Computed values

Compound & Symmetry & System & Functional & Result \\
\hline
Mg3ZnO4 & Cmmm & -1% biaxial strain in the (001) plane & SCAN+rVV10 & strain-induced change in total energy 2.469 meV atom⁻¹; mean in-plane stress σ$_∥$ (positive = tensile) -4.245 GPa \\
Hf-Zr-In compound HfZrIn & P4/nmm & -1.2% (110) biaxial strain & PET-OMat-S (machine-learned potential) & strain-induced change in total energy 4.590 meV atom⁻¹; mean in-plane stress σ$_∥$ (positive = tensile) -2.679 GPa \\
downeyite (selenium dioxide) & - & [110], [001] shear strain component = +2.25% & r²SCAN+D3(BJ) & strain-induced change in total energy 0.219 meV atom⁻¹; shear stress 0.209 GPa \\
K2 Li1 Na1 S1 Se1 & Pmm2 & -1% (100) biaxial strain & r²SCAN+D3(BJ) & strain-induced change in total energy 0.883 meV atom⁻¹; mean in-plane stress σ$_∥$ (positive = tensile) -0.589 GPa \\
silver aluminium sulfide & P3m1 & -0.5% (10$\bar{1}$0) biaxial strain & PBEsol & strain-induced change in total energy 0.535 meV atom⁻¹; mean in-plane stress σ$_∥$ (positive = tensile) -0.903 GPa \\
ScBiO3 & Cc & +3% biaxial strain in the (100) plane, other dimensions held & r2SCAN & strain-induced change in total energy 16.38 meV atom⁻¹; mean in-plane stress σ$_∥$ (positive = tensile) 5.883 GPa \\
Cd2 Hg2 Mg1 S6 Zn1 & Cm & -1% (001) biaxial strain & PBEsol & strain-induced change in total energy 1.129 meV atom⁻¹; mean in-plane stress σ$_∥$ (positive = tensile) -0.771 GPa \\
C2 N1 Ti3 & P$\bar{3}$m1 & +2.4% axial strain in the [1$\bar{1}$00] direction & SevenNet-l3i5 (machine-learned potential) & strain-induced change in total energy 6.976 meV atom⁻¹; axial stress under uniaxial loading (tensile positive) 9.210 GPa \\
dehydroxylated pyrophyllite (Al2Si4O11) & P-1 & +1.5% biaxial strain in the (001) plane & rVV10 & strain-induced change in total energy 5.195 meV atom⁻¹; mean in-plane stress σ$_∥$ (positive = tensile) 4.309 GPa \\
Ac1 Cs1 Se1 Te1 & R3m & -1.6% axial strain in the [0001] direction & r²SCAN+D3(BJ)-ATM & strain-induced change in total energy 1.185 meV atom⁻¹; axial stress under uniaxial loading (tensile positive) -0.558 GPa \\
Al1 As2 In3 Sb2 & Cmm2 & -0.5% axial strain in the [010] direction & PBEsol & strain-induced change in total energy 0.167 meV atom⁻¹; axial stress under uniaxial loading (tensile positive) -0.335 GPa \\
CdZn4Se4Te & R3m & +1.6% biaxial strain in the (11-20) plane & r²SCAN+SOC & strain-induced change in total energy 4.232 meV atom⁻¹; mean in-plane stress σ$_∥$ (positive = tensile) 1.677 GPa \\
Rh-In-Sn compound Rh$_2$In$_2$Sn & P$\bar{3}$m1 & -3% (0001) biaxial strain & SevenNet-l3i5 (machine-learned potential) & strain-induced change in total energy 14.91 meV atom⁻¹; mean in-plane stress σ$_∥$ (positive = tensile) -3.890 GPa \\
Pt1 S2 Se2 Sn1 & C2/m & +1.6% axial strain in the [001] direction & r²SCAN+D3(BJ) & strain-induced change in total energy 2.227 meV atom⁻¹; axial stress under uniaxial loading (tensile positive) 1.966 GPa \\
B2NAs & P-4m2 & -1.6% uniaxial strain along [001] & optPBE-vdW & strain-induced change in total energy 3.074 meV atom⁻¹; axial stress under uniaxial loading (tensile positive) -6.132 GPa \\
Ge1 Si7 & P3m1 & -1% (10$\bar{1}$0) biaxial strain & GFN1-xTB (tight binding) & strain-induced change in total energy 2.388 meV atom⁻¹; mean in-plane stress σ$_∥$ (positive = tensile) -1.738 GPa \\